Simulation summary

Within r2SCAN meta-GGA, YPtGe [P-6m2] is found to have a DOS at EF with SOC of 0.48 per eV per atom.
Within r2SCAN meta-GGA, tetragonal Sc3Pt2In [P4/mmm, no. 123] is found to have a DOS at EF with SOC of 0.55 per eV per atom.